First-principles data

AgYSe2 (P3m1); DFT (PBE); hole effective mass (harmonic mean over directions) 0.503 m₀; polycrystalline shear modulus in the Voigt-Reuss-Hill approximation 10.80 GPa; VRH-averaged elastic modulus E 29.84 GPa; elastic stiffness constant C11 54.17 GPa; elastic stiffness constant C12 40.92 GPa
PbSi4C5 (R3m); GFN1-xTB (tight binding); hole effective mass (harmonic mean over directions) 1.508 m₀
TiSnPt2S8 (C2/m); PW91; hole effective mass (harmonic mean over directions) 0.872 m₀
ScInO3 (I4/mcm); DFT (PBE); hole effective mass (harmonic mean over directions) 0.822 m₀
KCaZrBiO6 (F-43m), constrained to the KCaZrNbO6 lattice; DFT (PBEsol) (remark: doubtful); hole effective mass (harmonic mean over directions) 1.292 m₀
In2AlN3 (Cmc2_1), -0.8% (100) biaxial strain; revPBE+D3(BJ); hole effective mass (harmonic mean over directions) 0.384 m₀; E_strained − E_unstrained 1.396 meV atom⁻¹; mean biaxial stress (tension positive) -2.016 GPa
ordered W0.5Mo0.5Te2 (P-3m1); GLLB-SC; hole effective mass (harmonic mean over directions) 0.541 m₀
In2GaN3 (I4/mmm), constrained to the Sc2GaN3 lattice; WC; hole effective mass (harmonic mean over directions) 0.886 m₀
Hf2SnS3Se3, 2D sheet, biaxial strain ε_∥ = -1.5%; r2SCAN meta-GGA; hole effective mass (harmonic mean over directions) 0.250 m₀; E_strained − E_unstrained 5.689 meV atom⁻¹; average in-plane stress σ_2D (+ tensile, − compressive) -1.495 N/m
CsRbMg2I6 (P-6m2); DFT (PBE); hole effective mass (harmonic mean over directions) 1.051 m₀
SrAl2TiO6 (R32); AM05; hole effective mass (harmonic mean over directions) 1.292 m₀
MoSSe (P-6m2), +1% biaxial strain in the (0001) plane; GLLB-SC; hole effective mass (harmonic mean over directions) 0.729 m₀
MgGeO2 (P4mm), under 3 GPa; GLLB-SC; hole effective mass (harmonic mean over directions) 1.783 m₀
ordered Sc0.5Al0.5N (P4/mmm), shear strain of +1.5% between the [100] and [001] directions; vdW-DF-C09; hole effective mass (harmonic mean over directions) 0.321 m₀; E_strained − E_unstrained 1.432 meV atom⁻¹; tangential stress 3.055 GPa
sodium bismuth titanate (NaBiTi2O6) (P4mm), +1.5% (001) biaxial strain; r2SCAN meta-GGA; hole effective mass (harmonic mean over directions) 1.560 m₀
KCuH2O2 (C2), at 5 GPa; DFT (PBEsol) (remark: doubtful); hole effective mass (harmonic mean over directions) 3.428 m₀
scandium aluminate (ScAlO3) (R3c), under uniaxial strain of +2% in the [1-100] direction, other dimensions fixed; r2SCAN meta-GGA; hole effective mass (harmonic mean over directions) 1.070 m₀; E_strained − E_unstrained 4.858 meV atom⁻¹; uniaxial stress (+ tensile, − compressive) 7.752 GPa
Y2GeSnO7 (Cm), -2.25% (010) biaxial strain; optB88-vdW (remark: doubtful); hole effective mass (harmonic mean over directions) 2.401 m₀
In2GeSiO7 (Cm); DFT (PBE) (remark: doubtful); hole effective mass (harmonic mean over directions) 2.257 m₀
Zn2Cd2SeTe3 (R3m); rev-vdW-DF2; hole effective mass (harmonic mean over directions) 0.139 m₀
YLuAl2O6 (P-3m1), ε_[0001] = +2.4%, uniaxial; SCAN; hole effective mass (harmonic mean over directions) 1.309 m₀; E_strained − E_unstrained 3.194 meV atom⁻¹; uniaxial stress (+ tensile, − compressive) 4.172 GPa
LaPb2TaO6 (Pmm2); DFT (PBE) (remark: doubtful); hole effective mass (harmonic mean over directions) 1.017 m₀
Hf3Zr3Ti2O16 (C2); DFT (PBEsol); hole effective mass (harmonic mean over directions) 3.284 m₀
Ca3AsPO8 (R3m), ε_[11-20] = +2%, uniaxial; DFT (PBEsol) (remark: doubtful); hole effective mass (harmonic mean over directions) 2.672 m₀
WMoS2Se2 (P-6m2); SCAN; hole effective mass (harmonic mean over directions) 0.725 m₀
ZnGeO2 (P4mm), on the lattice of SnGeO2; rev-vdW-DF2 (remark: doubtful); hole effective mass (harmonic mean over directions) 0.959 m₀
La2Y2Sc2O9 (P3m1); DFT (PBE) (remark: doubtful); hole effective mass (harmonic mean over directions) 5.276 m₀
In2AlGaO6 (Cm); DFT (PBEsol); hole effective mass (harmonic mean over directions) 2.553 m₀
ScYO3 (R32); DFT-LDA (remark: doubtful); hole effective mass (harmonic mean over directions) 1.843 m₀
K4AsF (R-3m); DFT (PBEsol) (remark: doubtful: the gap is so narrow that the bands may be inverted); hole effective mass (harmonic mean over directions) 1.285 m₀
ordered Ba0.5Sr0.5F2 (P4/mmm); PBE+D3(BJ) (remark: doubtful); hole effective mass (harmonic mean over directions) 3.238 m₀
sodium chromite (NaCrO2) (C2/m), -4.5% (001) biaxial strain; revTPSS; hole effective mass (harmonic mean over directions) 2.396 m₀; largest local magnetic moment (spin contribution) 2.664 μ_B; E_strained − E_unstrained 44.13 meV atom⁻¹; mean biaxial stress (tension positive) -15.15 GPa